Calculated properties

Calculations on SrNi₄Sn₂ [#140] (relaxed using the r2SCAN functional) with r²SCAN + Boltzmann transport with a constant mean free path (remark: this method missed its lab check; the bands' parts of the mean Hall coefficient nearly cancel, so unequal scattering could change even its sign) yield an apparent carrier conc. n_Hall at 295 K (from magnitude of avg. RH) of 6.27 ×10²² cm⁻³ and a μH/λ at 295 K (mean free path λ in nm) of 0.669 cm²/(V s).
With r2SCAN, we obtain for the point defect Bᵢ in tungsten [#229] a relaxation volume in a 216-site supercell of 9.9 Å³, a nearest defect atom–W distance of 1.97 angstrom and a Bader charge of the B defect atom of -1.28 e.